compound  symmetry  system  theory  remark  result
ordered Ga0.75Al0.25P  I-42m  -  r2SCAN  -  compliances at 0 K (S11 + S12) 6.82 1/TPa; compliances at 0 K (S13) -2.99 1/TPa; compliances at 0 K (S33) 9.81 1/TPa
ScSbS3  P21/m  electrons  r²SCAN + spin-orbit coupling  The undoped crystal's own electrons and holes change the coefficient by 10 μV/K or more up to 10¹⁸ per cm³ at 900 K, and the second set's often at heavier doping and lower temperature too. Those values hang on the gap, and on giving electrons and holes the same relaxation time. r2SCAN usually makes a gap too narrow. HSE06 gives these bands a gap of 1.31 eV  highest power factor over relaxation time (300 K) 6.3 ×10¹⁰ W/(m K² s); highest power factor over relaxation time (600 K) 14 ×10¹⁰ W/(m K² s); highest power factor over relaxation time (900 K) 19 ×10¹⁰ W/(m K² s)